r²SCAN+U gives monoclinic Mn(CO3)2 (P21/c, No. 14) (temp. 300 K) a lattice thermal conductivity along the a axis of 14 W/(m K), a b-axis lattice thermal conductivity of 4.4 W/(m K) and a LTC along the c-axis of 10 W/(m K).
DFT (r2SCAN) predicts that orthorhombic CuBSe2 (Pna21, No. 33) has a maximum longitudinal piezoelectric stress coefficient of 0.20 C m⁻², a largest longitudinal piezoelectric charge coefficient of 1.1 pC/N, a maximum shear piezoelectric charge constant of 1.6 pC/N, an absolute value of the hydrostatic piezoelectric charge coefficient of 0.4 pC/N, a maximum longitudinal piezoelectric voltage coefficient of 13.1 mV m/N and a square of the maximum thickness-mode electromechanical coupling factor of 0.2 %.